First-principles data

compound & space group & case & functional & E$_{vac}$ − E$_F$ [eV] \\
\hline
HfTiSi$_4$ & F222 & (110) slab, 4.2 Å slab & DFT (r2SCAN) & 3.57 \\
VB & - & thin (110)-oriented layer, ca. 8 Å thick, outermost vanadium exchanged for hafnium & DFT-PBE & 3.77 \\